r2SCAN predicts that HfTa3C4 (space group R-3m) has an energy of formation of -0.8 eV per atom.
derived from r²SCAN+rVV10, and from the RPA on the lowest face (on RPBE's orbitals, with r²SCAN+rVV10's relaxation) predicts that ScZr2Sb (space group Cmcm) has a ratio of shear modulus times atomic spacing to surface energy by the RPA of 11.8.
HSE06 predicts that CuPt-type InGaP2 has a complexity factor of the holes in HSE06 of 1.2, a hole mass in HSE06, in the lightest direction of 0.36 mₑ, a hole mass in HSE06, in the heaviest direction of 1.26 mₑ, a least vertical distance from the holes' band to the next, near its edge, in HSE06 of 0.07 eV, an assured complexity factor of the holes in HSE06 of 1.2 and an assured density-of-states mass of the holes in HSE06 of 0.54 mₑ.
GLLB-SC predicts that CsBSe3 (space group P2_1/c) has a theoretical excess of the least direct gap over the band gap in GLLB-SC of 0.09 eV.
HSE06 predicts that Li3TlCl6 (space group R3) has a theoretical band gap of 3.5 eV.
r2SCAN gives Ca3Ni4Sn4 (space group I-43m) an energy of the cheapest swap of two unlike atoms of 1.66 eV.
r2SCAN gives delafossite LuAgO2(01-15) surface (space group R-3m) a surface energy of 1.1 J/m².
r2SCAN predicts that Sr5Bi3O12 (space group P-1) has a bulk modulus of 112 GPa.
r²SCAN+rVV10 predicts that Cs2AgTaS4 (space group Fddd) has a density of 4.46 g/cm³, an energy above competing phases of -13 meV/atom and a cohesive energy of 4.43 eV/atom.
r2SCAN gives MgBe3Si4N8 (space group P1) (NM calculation) an energy of formation of -1.3 eV per atom.
r2SCAN gives the (20-1) surface of Ni7PtSi8 (space group P-1) (no spin) a surface energy of 1.9 J/m².
HSE06 gives Ca3Al2N4 (space group C2/c) a theoretical band gap of 3.8 eV.
r2SCAN predicts that Mg2ZrCu(114) surface (space group I4/mmm) has a work function of 3.8 eV.
r2SCAN predicts that Sr17CaCu18P18(20-21) surface (space group P-3m1) has a surface energy of 1.0 J/m².
r2SCAN gives the (130) surface of SmMg2Pt (space group Cmcm) a surface energy of 1.0 J/m².
r²SCAN+rVV10 predicts that NiZr2Te4 (space group Cm) has a net moment of 0.0 μB per atom.
r2SCAN predicts that HfTe4 (space group P4/mcc) has a volume of 32 Å³ per atom.
GW (G0W0 from HSE06) gives TlYTe4 (space group P4/nbm) (start: HSE06) a theoretical band gap of 0.8 eV.
r2SCAN gives U2NiC2 (space group I4/mmm) a density of 12.73 g/cm³, an energy above competing phases of -11 meV/atom, a cohesive energy of 6.45 eV/atom and a states at Fermi level of 0.48 per eV per atom.
r²SCAN+U predicts that CaV4O8(010) surface (space group Cm) has an adsorption energy of H2O on a metal or metalloid ion of -1.39 eV, an adsorption energy of NH3 on a metal or metalloid ion of -1.46 eV and an adsorption energy of H2O on a metal or metalloid ion less that of NH3 of 0.07 eV.
the study of a defect (r²SCAN, against HSE06's band edges) gives a Cr dopant on an Al site in GaAl2P3 (space group Cc) a defect's formation energy in mid-gap, under the growth that favours it of 1.69 eV and a defect's formation energy in mid-gap on its cheapest site, under the growth that favours it of 1.69 eV.
r2SCAN gives LaScPd2Ge2(10-12) surface (space group P-3m1) a work function of 3.9 eV.
r²SCAN+D4 gives AsSe2 (space group C2) a barrier to sliding of 3.84 meV/Å² and a barrier to sliding, at the harder gap if there are two of 3.84 meV/Å².
r²SCAN+D4 gives the (0001) surface of Ga2S3 (space group R-3m) a surface energy of 0.1 J/m².
r2SCAN gives LaPt5(11-21) surface (space group P6/mmm) a surface energy of 1.7 J/m².
the study of doping limits (r²SCAN, against HSE06's band edges) predicts that Ba3In2O5F2 (space group I4/mmm) has a n-type doping limit below the conduction-band bottom of 0.98 eV.
r²SCAN+rVV10 gives RbPt2Se3 (space group R-3m) a density of 7.52 g/cm³, an energy above competing phases of -42 meV/atom and a cohesive energy of 4.26 eV/atom.
r²SCAN with the RPA's correction gives L12-ordered CoNi3 a mean energy of a set of vacancies with the RPA's correction of 1.63 eV.
r2SCAN gives BaSrLa4Be2O10 (space group P2_1) a shear modulus of 60 GPa and a Young's modulus of 156 GPa.
r2SCAN gives Pb2IrO6 (space group Pbcn) a net moment of 0.0 μB per atom.
Experiment gives Ca3Al2Ge3O12 (Ia-3d) a density of 4.37 g/cm³ (garnet, powder, buoyancy in n-octane). r2SCAN predicts that Ca3Al2Ge3O12 (space group Ia-3d) has a density of 4.36 g/cm³, an energy above competing phases of -53 meV/atom and a cohesive energy of 5.74 eV/atom.
r2SCAN predicts that CuNbN2(01-12) surface (space group R-3m) has an ionization potential of 5.0 eV.